Simulation summary

Formula	Theory	Closest P separation at the diffusion saddle point (lowest-barrier hop) [angstrom]	z_TS − z_top(clean) for the lowest-barrier hop [angstrom]	Bader charge at the saddle point for the most favorable hop [e]	abs(μ_spin) on the adatom (Hirshfeld, easiest-hop saddle) [Bohr magnetons]
lone Ir ad-atom directly on InP(110), with no layer in between	r2SCAN+rVV10	2.20	1.06	-0.31	1.05